First-principles data

Task: estimate the vdW-DF3-opt2 result for the sodium vanadium oxide NaV2O4 [C2/c].
Answer: longitudinal speed of sound 6.04 km/s, transverse speed of sound 3.34 km/s and Debye temperature 447 K